{"formula": "zinc metatitanate (ZnTiO3)", "sg": "R-3", "xc": "evGW@r2SCAN", "computed smallest direct gap [eV]": 5.505, "measured": "ZnTiO3 (rhombohedral, R-3): optical gap = 3.28 eV (direct Tauc plot, phase assigned within multiphase powder, diffuse reflectance Tauc plot)"}